[ωB97X-D3(BJ)] gas-phase ligand-exchange reaction TiF4 + Al(C2H5)3 → Ti(C2H5)F3 + Al(C2H5)2F: entropy change of the reaction at 298 K and 1 bar = 33.4 J/(mol K), ZPE contribution to the enthalpy of reaction = -0.4 kJ mol⁻¹
[ωB97X-D3(BJ)] gas-phase silylation Al(CH3CH(CH3)O)(CH3)2 + Si2H6 → Al(CH3CH(CH3)O)(SiH3)(CH3) + SiH3CH3: entropy change of the reaction at 298 K and 1 bar = -13.3 J/(mol K), ZPE contribution to the enthalpy of reaction = 4.1 kJ mol⁻¹
[ωB97X-D3(BJ)] the gas-phase reaction WCl5 + Si(CH3)(OSiH3)3 → W(CH3)Cl4 + SiCl(OSiH3)3, second reactant: a molecular model of a methyl; surface modeled: a low-k organosilicate: entropy change of the reaction at 298 K and 1 bar = 33.4 J/(mol K), ZPE contribution to the enthalpy of reaction = -2.6 kJ mol⁻¹
[ωB97X-D3(BJ)] gas-phase ligand-exchange reaction RhF6 + AlCl3 → RhClF5 + AlCl2F: entropy change of the reaction at 298 K and 1 bar = 37.0 J/(mol K), ZPE contribution to the enthalpy of reaction = -3.3 kJ mol⁻¹
[ωB97X-D3(BJ)] gas-phase reaction Ru(chd)(CO)2 + Si(OH)(NH2)3 → RuH(OSi(NH2)3)(chd)(CO)2, second reactant: a molecular model of a silanol on nitride; surface modeled: silicon nitride; chd: 1,3-cyclohexadiene (remark: the new group bends back onto the metal, which a surface may not allow): entropy change of the reaction at 298 K and 1 bar = -199.6 J/(mol K), ZPE contribution to the enthalpy of reaction = 2.5 kJ mol⁻¹
[ωB97X-D3(BJ)] gas-phase abstraction pathway from ZrF4 + CH3 to ZrF3 + CH3F: entropy change of the reaction at 298 K and 1 bar = 18.3 J/(mol K), ZPE contribution to the enthalpy of reaction = 18.2 kJ mol⁻¹
[ωB97X-D3(BJ)] gas-phase oxidative addition Rh(EtCp)(CO) + Si2H6 → Rh(EtCp)(SiH3)2(CO): entropy change of the reaction at 298 K and 1 bar = -183.6 J/(mol K), ZPE contribution to the enthalpy of reaction = 13.4 kJ mol⁻¹
[ωB97X-D3(BJ)] gas-phase conversion of SiH3N(CH3)2 to SiH2IN(CH3)2 via protonolysis by HI with release of H2: entropy change of the reaction at 298 K and 1 bar = -32.4 J/(mol K), ZPE contribution to the enthalpy of reaction = -4.1 kJ mol⁻¹
[ωB97X-D3(BJ)] gas-phase ligand-exchange reaction GaF3 + AlH(CH3)2 → GaHF2 + Al(CH3)2F: entropy change of the reaction at 298 K and 1 bar = 8.6 J/(mol K), ZPE contribution to the enthalpy of reaction = 2.3 kJ mol⁻¹
[ωB97X-D3(BJ)] the gas-phase ligand exchange Si(CH3)4 + Zn(C2H5)2 → Si(CH2CH3)(CH3)3 + Zn(C2H5)(CH3): entropy change of the reaction at 298 K and 1 bar = 23.3 J/(mol K), ZPE contribution to the enthalpy of reaction = -0.6 kJ mol⁻¹
[ωB97X-D3(BJ)] the gas-phase protolysis AlCl3 + N2H4 → Al(NH2NH)Cl2 + HCl: entropy change of the reaction at 298 K and 1 bar = -8.5 J/(mol K), ZPE contribution to the enthalpy of reaction = -12.0 kJ mol⁻¹
[ωB97X-D3(BJ)] the gas-phase ligand exchange AlF3 + SiH2Cl2 → AlClF2 + SiH2ClF: entropy change of the reaction at 298 K and 1 bar = 15.0 J/(mol K), ZPE contribution to the enthalpy of reaction = 0.6 kJ mol⁻¹
[ωB97X-D3(BJ)] vapor-phase NH3 addition to RuOF4 producing Ru(NH2)(OH)F4 (remark: spin-contaminated): entropy change of the reaction at 298 K and 1 bar = -110.6 J/(mol K), ZPE contribution to the enthalpy of reaction = -0.8 kJ mol⁻¹
[ωB97X-D3(BJ)] SiHCl3 + SiF2 → SiHCl2SiClF2 (insertion, gas phase): entropy change of the reaction at 298 K and 1 bar = -159.7 J/(mol K), ZPE contribution to the enthalpy of reaction = 6.6 kJ mol⁻¹
[ωB97X-D3(BJ)] gas-phase reaction MoO2Br2 + SiF(OH)(OSiH3)2 → MoO2(OSiF(OSiH3)2)Br + HBr, second reactant: a molecular model of a silanol beside a fluoride; surface modeled: silica: entropy change of the reaction at 298 K and 1 bar = -57.8 J/(mol K), ZPE contribution to the enthalpy of reaction = -8.0 kJ mol⁻¹
[ωB97X-D3(BJ)] the gas-phase reaction Hf(MeCp)2(CH3)2 + cyclo[OSiH2OSiH2OSiH2] → Hf(OSiH2OSiH2OSiH2CH3)(MeCp)2(CH3), second reactant: a molecular model of a siloxane ring of three Si; surface modeled: silica: entropy change of the reaction at 298 K and 1 bar = -157.5 J/(mol K), ZPE contribution to the enthalpy of reaction = 4.1 kJ mol⁻¹